Within r²SCAN, a (1 1 2) slab of ThNi$_2$Si$_2$ in I4/mmm (NSP calculation) is found to have a work function of 4.06 eV. A (3 3 1) slab of TiNbTc$_2$ in Fm$\bar{3}$m was studied in r2SCAN+rVV10, where its work function equals 4.25 eV. The (113) surface of LaZrPd6 in P4/mmm was studied in r²SCAN, where its work function equals 3.89 eV. A (1 1 1) slab of Sc$_3$GaO in Pm$\bar{3}$m was studied in r²SCAN, where its work function equals 4.02 eV. Within r2SCAN+rVV10, a (2 1 1) slab of B2 CaPd is found to have a work function of 2.89 eV. The (111) surface of Co3AgN in Pm-3m was studied in r²SCAN, where its work function equals 4.97 eV. Within r²SCAN, a (0001) slab of epsilon-Ni$_3$N (NSP calculation) is found to have a work function of 5.40 eV. Within GGA-PBEsol, the (20-1) surface of Zr6As2O in C2/m is found to have a work function of 3.52 eV. A (1 0 0) slab of LuNiGa$_4$ in Cmcm (NSP calculation) was studied in r²SCAN, where its work function equals 4.34 eV. Within r²SCAN, the (211) surface of TiTa2B2 in P4/mbm is found to have a work function of 3.95 eV. The (11-20) surface of Sc3Rh4Zn in R-3m was studied in r²SCAN, where its work function equals 4.10 eV. Within r²SCAN, a (01$\bar{1}$2) slab of Ti$_3$MoIr$_2$ in P$\bar{3}$m1 is found to have a work function of 4.63 eV.